Simulation summary

When a single Co adatom on N-covered Ru(0001) (θ_N = 0.25 ML) is calculated with DFT (PBEsol) (remark: the added element's arrangement is assumed), the distance to the closest Ru atom at the transition state for the easiest surface hop is 2.33 Å, the saddle-point height over the outermost atom of the clean surface, lowest-energy hopping path is 0.74 Å, the Bader charge at the saddle point of the lowest-barrier hop is 0.33 e and the absolute Hirshfeld spin moment of the adatom at the saddle point of the easiest hop is 1.79 μ_B.